## reaction SiH3CH3* → CH3* + SiH3* on Co/Si-terminated CoSi(100) precovered with 1.9 (EtCp) per nm², supercell area of 1.56 nm²
RPBE//rev-vdW-DF2 results
remark: the clean surface was searched harder than the layer; the clean surface's cell may differ in width; the clean surface's value is doubtful
energy of the transition state less that on the clean surface, both relative to the gas: 0.19 eV

## CH$_3$CH(CH$_3$)OH* → CH$_3$CH(CH$_2$)OH* + H* on Ir(111) at a MeCp precoverage of 1.9 nm⁻², supercell area of 1.61 nm²
r2SCAN+rVV10//rev-vdW-DF2 results
remark: the same calculation in rev-vdW-DF2 missed its lab check on clean surfaces' barriers; it binds differently on the clean surface; the clean surface's cell may differ in width
energy of the transition state less that on the clean surface, both relative to the gas: 0.38 eV

## the reaction Si3H8* → SiH3SiH2SiH2* + H* on Ni/Si-terminated NiSi(111) precovered with 6.9 Cl per nm², 1.16 nm² cell
r2SCAN+rVV10//rev-vdW-DF2 results
remark: the same calculation in rev-vdW-DF2 missed its lab check on clean surfaces' barriers; it binds differently on the clean surface
energy of the transition state less that on the clean surface, both relative to the gas: 0.48 eV

## the reaction Ru(CH2CHCHCH2)(PhEt)* → Ru(CH2CHCCH2)(PhEt)* + H* on Ru(10-15) precovered with 1.2 PhEt per nm², 1.69 nm² cell, PhEt: ethylbenzene
optB88-vdW//rev-vdW-DF2 results
remark: the same calculation in rev-vdW-DF2 missed its lab check on clean surfaces' barriers; it binds differently on the clean surface
energy of the transition state less that on the clean surface, both relative to the gas: -0.42 eV

## TiI4* → TiI3* + I* on Si-terminated C54-TiSi2(111) with preadsorbed CH3 at 8.8 nm⁻², 1.36 nm² cell
RPBE//rev-vdW-DF2 results
remark: the surface itself rearranges; the layer rearranges into a higher form than its reference, and a lower one may exist; may include a further rebuilding of the surface; it binds differently on the clean surface; the clean surface's value is doubtful
energy of the transition state less that on the clean surface, both relative to the gas: 2.14 eV

## Mo((CH$_3$)$_3$CN)2Cl$_2$* -> Mo((CH$_3$)$_3$CN)Cl$_2$* + (CH$_3$)$_3$CN* on Mo(110) with 24.0×10¹⁴ B cm⁻² preadsorbed, supercell area of 1.75 nm²
r2SCAN+rVV10//rev-vdW-DF2 results
remark: the same calculation in rev-vdW-DF2 missed its lab check on clean surfaces' barriers; the barrier may be far too high, as the path may not begin at the reactant's lowest pose; the search may have missed a lower arrangement of the layer; the clean surface was searched harder than the layer
energy of the transition state less that on the clean surface, both relative to the gas: 4.47 eV

## the reaction W(CH3)6* → W(CH2)(CH3)5* + H* on Si-terminated tetragonal WSi2(112) precovered with 14.5 Si per nm², 1.24 nm² cell
rev-vdW-DF2 results
remark: this method missed its lab check on clean surfaces' barriers; the search may have missed a lower arrangement of the layer; a lower path, on which other bonds change too, may exist; the barrier may be too low, as DFT didn't follow the whole path; it binds differently on the clean surface; the clean surface's value is doubtful
energy of the transition state less that on the clean surface, both relative to the gas: 1.27 eV

## SiH$_3$N(CH$_3$)$_2$* → SiH$_2$N(CH$_3$)$_2$* + H* step on Si-terminated TaSi$_2$(10$\bar{1}$2) at a CH$_3$O precoverage of 7.9 nm⁻², supercell area of 1.53 nm²
rev-vdW-DF2 results
remark: this method missed its lab check on clean surfaces' barriers; the layer has a lower arrangement that the search missed; the surface itself rearranges; counts from the reactant's rearranged layer; the top may be too high, as its layer is in a higher form than the reactant's; the search may have missed a lower arrangement of the layer; may include a further rebuilding of the surface; it binds differently on the clean surface
energy of the transition state less that on the clean surface, both relative to the gas: 2.30 eV

## reaction Ni(acac)2* → Ni(acac)* + acac* on Al/Ni-terminated NiAl(110) precovered with 4.9 C2H5 per nm², 1.64 nm² cell, acac: acetylacetonate
rev-vdW-DF2 results
remark: this method missed its lab check on clean surfaces' barriers; the layer rearranges into a higher form than its reference, and a lower one may exist; getting through the layer probably has a higher barrier; DFT didn't follow the whole path; it binds differently on the clean surface; the clean surface's value is doubtful
energy of the transition state less that on the clean surface, both relative to the gas: 1.12 eV

## the reaction H2* → 2 H* on Al/Ir-terminated IrAl(110) precovered with 8.8 CH3 per nm², 1.02 nm² cell
rev-vdW-DF2 results
remark: this method missed its lab check on clean surfaces' barriers; the barrier may be too low, as DFT didn't follow the whole path; the clean surface's value is doubtful; it binds differently on the clean surface
energy of the transition state less that on the clean surface, both relative to the gas: 1.22 eV

## H transfer to the surface (SiH$_2$I$_2$* → SiHI$_2$* + H*) on the Si-terminated Mo$_3$Si(110) slab with a preadsorbed Br layer of 7.4 atoms nm⁻², supercell area of 1.35 nm²
optB88-vdW//rev-vdW-DF2 results
remark: the same calculation in rev-vdW-DF2 missed its lab check on clean surfaces' barriers; the layer rearranges into a higher form than its reference, and a lower one may exist; only an estimate, as no saddle converged; it binds differently on the clean surface
energy of the transition state less that on the clean surface, both relative to the gas: 2.23 eV

## reaction Rh(C2H4)2(acac)* → Rh(C2H4)(acac)* + C2H4* on Rh(211) precovered with 4.5 Si per nm², 1.78 nm² cell, acac: acetylacetonate
r2SCAN+rVV10//rev-vdW-DF2 results
remark: the same calculation in rev-vdW-DF2 missed its lab check on clean surfaces' barriers; the slab's lower magnetic state isn't used; it binds differently on the clean surface
energy of the transition state less that on the clean surface, both relative to the gas: 0.04 eV

## decomposition of SiH$_4$* to SiH$_3$* + H* on Ru/Si-terminated RuSi(110) in the CsCl structure type, preloaded with 13.4 O/nm², supercell area of 0.97 nm²
optB88-vdW//rev-vdW-DF2 results
remark: the same calculation in rev-vdW-DF2 missed its lab check on clean surfaces' barriers; the layer has a lower arrangement that the search missed; the surface itself rearranges; counts from the reactant's rearranged layer; the top may be too high, as its layer is in a higher form than the reactant's; may include a further rebuilding of the surface; DFT didn't follow the whole path; an earlier saddle may be higher; it binds differently on the clean surface
energy of the transition state less that on the clean surface, both relative to the gas: 1.38 eV

## reaction ScI3* + Al* → ScI2* + AlI* on Al/Sc-terminated Al3Sc(111) precovered with 16.4 Al per nm², supercell area of 1.16 nm²
RPBE//rev-vdW-DF2 results
remark: the surface itself rearranges
energy of the transition state less that on the clean surface, both relative to the gas: 0.33 eV

## reaction SiH3CH3* → CH3* + SiH3* on Si-terminated PtSi(011) (axes b < a < c) precovered with 3.8 CH3 per nm², supercell area of 1.58 nm²
RPBE//rev-vdW-DF2 results
remark: it binds differently on the clean surface
energy of the transition state less that on the clean surface, both relative to the gas: 0.14 eV

## the reaction CH3C(C)O* → CH3CC* + O* on Si-terminated MnP-type RhSi(011) (axes b < a < c) precovered with 15.2 Si per nm², 1.58 nm² cell
optB88-vdW//rev-vdW-DF2 results
remark: the same calculation in rev-vdW-DF2 missed its lab check on clean surfaces' barriers; the barrier may be too high, as the path starts above the reactants' lowest state; the surface itself rearranges; the clean surface was searched harder than the layer
energy of the transition state less that on the clean surface, both relative to the gas: -0.61 eV

## decomposition of RhCl$_2$* to RhCl* + Cl* over Al/Rh-terminated RhAl(110) in the presence of coadsorbed CH (7.9 nm⁻²), supercell area of 1.01 nm²
optB88-vdW//rev-vdW-DF2 results
remark: the same calculation in rev-vdW-DF2 missed its lab check on clean surfaces' barriers; the barrier may be too high, as the path starts above the reactants' lowest state; the saddle has no imaginary mode on a rigid slab; the surface itself rearranges; the layer rearranges into a higher form than its reference, and a lower one may exist; the search may have missed a lower arrangement of the layer; the barrier may be too low, as DFT didn't follow the whole path
energy of the transition state less that on the clean surface, both relative to the gas: -0.22 eV

## Br transfer to the surface (NbBr$_5$* → NbBr$_4$* + Br*) on the Si-terminated NbSi$_2$(10$\bar{1}$2) slab with a preadsorbed Cl layer of 7.8 atoms nm⁻², supercell area of 1.53 nm²
optB88-vdW//rev-vdW-DF2 results
remark: the same calculation in rev-vdW-DF2 missed its lab check on clean surfaces' barriers; the layer has a lower arrangement that the search missed; the surface itself rearranges; the layer rearranges into a higher form than its reference, and a lower one may exist; it binds differently on the clean surface
energy of the transition state less that on the clean surface, both relative to the gas: 2.52 eV

## the reaction Al(CH3)2Cl* → Al(CH3)2* + Cl* on Al/Co-terminated CoAl(110) precovered with 6.6 CH3 per nm², 0.91 nm² cell
rev-vdW-DF2 results
remark: this method missed its lab check on clean surfaces' barriers; the barrier may be too high, as the path starts above the reactants' lowest state; the saddle has no imaginary mode on a rigid slab; the layer rearranges into a higher form than its reference, and a lower one may exist; the clean surface's value is doubtful
energy of the transition state less that on the clean surface, both relative to the gas: 1.79 eV

## reaction Ru(acac)2(CO)2* → Ru(acac)(CO)2* + acac* on Al-terminated RuAl(100) precovered with 1.9 CH3CH(CH2)CH3 per nm², 1.61 nm² cell, acac: acetylacetonate
rev-vdW-DF2 results
remark: this method missed its lab check on clean surfaces' barriers; the clean surface was searched harder than the layer
energy of the transition state less that on the clean surface, both relative to the gas: -0.64 eV

## elementary step MoF$_6$* → MoF$_5$* + F* on the Si termination of tetragonal MoSi$_2$(112) at 19.4 nm⁻² Mo precoverage, supercell area of 1.24 nm²
optB88-vdW//rev-vdW-DF2 results
remark: the same calculation in rev-vdW-DF2 missed its lab check on clean surfaces' barriers; it binds differently on the clean surface; the clean surface's value is doubtful; further bonds break past the saddle
energy of the transition state less that on the clean surface, both relative to the gas: -3.22 eV

## reaction Al(CH3)3* → Al(CH3)2* + CH3* on Al-terminated γ-TiAl(110) precovered with 6.6 I per nm², supercell area of 1.37 nm²
r2SCAN+rVV10//rev-vdW-DF2 results
remark: the same calculation in rev-vdW-DF2 missed its lab check on clean surfaces' barriers; the saddle has no imaginary mode on a rigid slab; the surface itself rearranges; the layer rearranges into a higher form than its reference, and a lower one may exist; may include a further rebuilding of the surface; getting through the layer probably has a higher barrier; the slab's lower magnetic state isn't used; it binds differently on the clean surface
energy of the transition state less that on the clean surface, both relative to the gas: 2.08 eV

## reaction Al(CH3)3* → Al(CH3)2* + CH3* on Al-terminated θ-CuAl2(001) precovered with 1.1 iPr-amd per nm², 1.83 nm² cell, iPr-amd: N,N'-diisopropylacetamidinate
optB88-vdW//rev-vdW-DF2 results
remark: the same calculation in rev-vdW-DF2 missed its lab check on clean surfaces' barriers; the clean surface's cell may differ in width
energy of the transition state less that on the clean surface, both relative to the gas: 0.08 eV